When a Ga atom (bonded to 4 O; 2.46 Å from the defect) at interstitial H (charge +1; as a hydroxyl; nearest metals Ga at 2.5 Å, Ga at 2.5 Å, Zn at 2.6 Å, In at 2.9 Å and In at 3.2 Å) in amorphous InGaZnO4 of low density (4.75 g/cm³) is calculated with DFT (r2SCAN) (remark: not checked against measurements; a learned potential made the glass; the structure isn't a minimum in HSE06; without the cell's charged background, about 0.2 eV higher per unit of positive charge; with the core hole its sign may differ), the Ga 1s BE shift (initial state only) vs. mean Ga BE of the defect-free film is 0.31 eV and the ΔEB(Ga 1s, initial state) with respect to the same site in the defect-free cell is 0.43 eV.